Simulation summary

Crystal  Space group  Theory  Remark  Formation energy [eV per atom]
tetragonal HfGe3O8  I4/mmm, no. 139  PBEsol  doubtful: it includes the strain energy of another functional's geometry  -1.68
tetragonal aluminium niobate  P-4m2, no. 115  MS2  doubtful: it includes the strain energy of another functional's geometry  -2.70
tetragonal ordered Ta0.5Nb0.5Mo3  P4/mmm, no. 123  PET-OMat-S (machine-learned potential)  -  0.23
rhombohedral GaAlO3  R32, no. 155  r2SCAN  doubtful: it includes the strain energy of another functional's geometry  -2.72
rhombohedral Zr6CN3  R3, no. 146  PBE  -  -1.24
trigonal In3Te2S  P-3m1, no. 164  r2SCAN  -  -0.41
orthorhombic Ba2TiPbO6  Amm2, no. 38  PBE  -  -2.40
monoclinic CaZn3O4  C2/m, no. 12  SevenNet-l3i5 (machine-learned potential)  -  -1.69
SnGe9  R3m  SCAN  -  0.03
GeSnO2  P4mm  rVV10  -  -1.32
tetragonal WAg3  I4/mmm, no. 139  revTPSS  doubtful: it includes the strain energy of another functional's geometry  0.85
rhombohedral Sc3InBN5  R3m, no. 160  PBEsol  doubtful: it includes the strain energy of another functional's geometry  -1.13